211 MAX phase vanadium aluminum carbide | r2SCAN, harmonic (remark: without LO-TO splitting) | highest Γ-point phonon frequency: 699 cm-1
AuTeI (space group P21/c), on the r2SCAN+rVV10 structure | PBE0 | calculated smallest direct band-gap energy E<sub>g</sub>,dir: 2.05 eV [observed: optical gap = 0.9 eV (approximate value, spectral reflectance)]
Fe<sub>2</sub>As (diiron arsenide) (space group P4/nmm) | B3LYP | lattice constant a: 3.963 Å | unit-cell parameter c: 5.808 Å [observed: a = 3.63, c = 5.97 Å (Cu2Sb type)]
Ti3SiC2 (space group P63/mmc) | OFR2 | elastic stiffness c33: 366 GPa | elastic stiffness c44: 153 GPa | elastic stiffness c66: 143 GPa
Na<sub>2</sub>CdSnS<sub>4</sub> (space group C2) | LDA | mean atomic volume: 25.1 A^3/atom
CsOH (cesium hydroxide) (space group Cmc2<sub>1</sub>) | revPBE+D3 | calculated E<sub>gap</sub>: 3.82 eV
ilmenite nickel(II) titanate, cell and ions relaxed in r2SCAN+U | G0W0@r2SCAN+U with spin-orbit coupling | calculated E<sub>gap</sub>: 4.31 eV
V<sub>6</sub>O<sub>13</sub> (hexavanadium tridecaoxide) (space group C2/m) | revPBE | G (polycrystalline average): 55.6 GPa | isotropic modulus of elasticity E: 146 GPa | ν<sub>iso</sub>: 0.312 | elastic stiffness c11: 262 GPa | elastic stiffness c12: 152 GPa | elastic stiffness c13: 84.4 GPa